α-quartz SiO2(0001) with 9.7 geminal silanols per nm², etch step (*O)SiF3 + F2(g) → *OF + SiF4(g) (F2 breaking the last Si-O back bond; once the site has reacted with 1 HF), 1.44 nm² cell | r2SCAN+rVV10 | length of the new O-F bond in the product 1.46 Å